adsorbed CH3NCH on N/Ti-terminated TiN(100) by rev-vdW-DF2 => minimum bond length from adsorbed-species carbon to surface titanium 2.24 Å, minimum bond length from adsorbed-species nitrogen to surface titanium 2.22 Å, maximum C-H bond length within the adsorbate 1.12 Å, maximum C-N bond length within the adsorbate 1.46 Å
cyclic adsorbate CH2CH2CHCHCH on the Si termination of TiSi(210) (lattice constants a > c > b) by rev-vdW-DF2 => minimum bond length from adsorbed-species carbon to surface titanium 2.48 Å, minimum bond length from adsorbed-species carbon to surface silicon 2.02 Å, r_max(C–C), adsorbate-internal bonds 1.54 Å
adsorbed CH3CC on Si/Ti-terminated Ti5Si3(0001) by rev-vdW-DF2 (remark: the program warned about an electronic state) => minimum bond length from adsorbed-species carbon to surface titanium 1.97 Å, minimum bond length from adsorbed-species carbon to surface silicon 1.98 Å, r_max(C–C), adsorbate-internal bonds 1.52 Å, internal C-H bond length of the adsorbate 1.10 Å